formula  space group  theory  remark  enthalpy of formation [eV/atom]
Pt3Cu2  R-3m  DFT-PBEsol  -  -0.12
ordered SrRhGe0.5Si0.5  P4mm  revTPSS  doubtful: it includes the strain energy of another functional's geometry  -0.75
AgBaSc2Zn  I4mm  DFT-PBEsol  -  -0.05
KAgO  P4/nmm  DFT (r2SCAN)  -  -0.60
Rb6Au4BrCl  I4/mmm  vdW-DF-C09  -  -0.87
PdRu5Si4  P4/mmm  SevenNet-l3i5 (machine-learned potential)  -  -0.51
Se2Te  C2  PET-MAD-S 1.6+D3(BJ) (machine-learned potential)  doubtful: it relaxed to a cell whose proportions differ from the given one's by over 8%  -0.01
Hg4O2STe  Cm  hybrid DFT (HSE06)  -  -0.12
ordered Cs0.5Na0.5GeH3  Pm  DFT-PBEsol  -  -0.10
Au8MnSc2Ti  I4/mmm  r2SCAN+rVV10  -  -0.64
N3Ta2Ti  Amm2  DFT-PBEsol  -  -1.40
Al2Se4Sr  P4/nbm  DFT-PBEsol  -  -1.25